Computed values

Compound, Space group, System, Method, Remark, Result, measured
palladium ditelluride (PdTe₂), P3̄m1, "Ge_Pd, 1 in 9", r2SCAN, doubtful, density of states within about 0.4 eV of the Fermi energy 0.433 states/eV per atom, -
Cu₂SiS₃, Cm, -, GW (G₀W₀@r²SCAN), -, calculated maximum bandgap in the neighbourhood of the Fermi energy 1.882 eV; calculated electronic gap between occupied and empty levels 1.882 eV, Cu2SiS3 (phase not stated): band gap 2.56 eV
Hf2Ni3Cu4, C2/m, -, PBEsol, -, bulk modulus K 183 GPa, -
BaSrPd2P2, P-3m1, "(11-20) surface, 6.2 Å film", r2SCAN, -, work function φ 3.00 eV, -
Ga₃Al₃P₂As₄, Pm, -, PBEsol, -, bulk modulus K 76 GPa, -
BaCuGa₂(001) surface, Cmcm, 10.6 Å film, r²SCAN+D3(BJ)-ATM, -, density of states within about 0.2 eV of the Fermi energy 0.536 states/eV per atom, -
TaWSe₄, Pmma, -, HSE06, doubtful: it includes the strain energy of another functional's geometry, E_form -0.76 eV/atom, -
BaCu3InS4, Ama2, "Ga substituting for In, 1 in 4", r2SCAN, -, cell length a 10.52 Å; b 10.73 Å; unit cell dimension c 6.636 Å; mean dopant-site bond length (CN = 4) 2.315 Å; atomic volume change ΔΩ/Ω0 -1.272 %, -
double perovskite NaMgLaTeO₆, -, "Nb_Te, 1 in 4", PBEsol, "doubtful: the moment doesn't fit the electron count, so bands are partly filled on this k-mesh", R(589 nm) 11.29 %; RI at 589 nm 2.012; imaginary refractive index (589 nm) 0.027; RI at 193 nm 2.260; imaginary refractive index (193 nm) 0.519, -
ReFeP, -, "(010)-oriented slab, about 8 Å thick", MS-PBEl, -, magnetic moment 0.23 μ_B/atom, -
Rb₄HCl₂Br, P2/m, "neutral V_Rb (next to 2 Br, 3 Cl and 1 H), 32-atom cell", HISS, -, calculated maximum bandgap in the neighbourhood of the Fermi energy 4.475 eV; calculated electronic gap between occupied and empty levels 0.162 eV; net spin magnetisation per cell 1 μB; maximum local spin moment 0.680 μB, -
MgCdZn₂O₄, Cmmm, "F_O (next to 2 Cd, 2 Mg and 2 Zn), 1 in 16", r2SCAN, -, calculated maximum bandgap in the neighbourhood of the Fermi energy 1.318 eV; calculated electronic gap between occupied and empty levels 0.000 eV, -
Ba₃Ge₄(010) surface, Immm, 10.0 Å film, optB88-vdW, -, work function φ 3.11 eV, -
europium orthovanadate (EuVO₄), -, "(001)-oriented slab, about 11 Å thick, with S for the outermost O", PBEsol, -, work function φ 5.14 eV, -
Hf2InTe4, P2/m, "neutral In-on-Hf antisite (site 2 of 2), 28-atom cell, from the pure elements", optB88-vdW, doubtful: it includes the strain energy of another functional's geometry, formation energy 1.39 eV, -
IrWO5, Amm2, "F substituting for O (next to 2 Ir and 1 W), 1 in 20", r2SCAN, -, density of states within about 0.4 eV of the Fermi energy 0.289 states/eV per atom, -
Mg2CdZn2Se5, I-4m2, -, PBEsol+D3, -, calculated smallest valence-to-conduction band gap at the same k-point 1.460 eV, -
RhPdCuAl, F4̄3m, "neutral V_Rh, 32-atom cell, from the pure elements", r²SCAN+SOC, -, formation energy 1.55 eV, -
Cs2NaWF6, Fm-3m, "neutral Na interstitial, 30-atom cell", rev-vdW-DF2, "doubtful: the average over energy may be far from the value at the Fermi level itself, and can even change the other way", density of states within about 0.4 eV of the Fermi energy 0.778 states/eV per atom, -
Rb₂GeClBr₃, Immm, "neutral V_Cl, 35-atom cell, from the pure elements", vdW-DF2, doubtful: it includes the strain energy of another functional's geometry, formation energy 2.91 eV, -
LiZnBO3, P-1, -, PBE0, -, calculated maximum bandgap in the neighbourhood of the Fermi energy 6.287 eV; calculated electronic gap between occupied and empty levels 6.287 eV, -
InAl₂P₂Sb, P3m1, "Si_P (next to 3 Al and 1 In), 25% Si", r2SCAN, -, density of states within about 0.4 eV of the Fermi energy 0.165 states/eV per atom, -
Ti₃Ni₃GeSi₂(101̄0) surface, P6̄2m, 21.0 Å film, r2SCAN, -, work function φ 3.57 eV, -
InGa₃PAs₃, Pmm2, "neutral V_P, 32-atom cell", vdW-DF-cx, doubtful, net spin magnetisation per cell 0.442 μB; maximum local spin moment 0.080 μB, -